hexagonal La2O3 (P-3m1), Ti on La's site, charge +1; DFT-r2SCAN (remark: such values missed their lab check, which had only other elements); initial-state contribution to the La 3d XPS binding-energy shift from the pristine crystal, averaged over 3 atoms 3.4 Å from the defect centre: 0.21 eV; initial-state contribution to the La 3d XPS binding-energy shift from the pristine crystal, averaged over 5 atoms 4.0 Å from the defect centre: 0.22 eV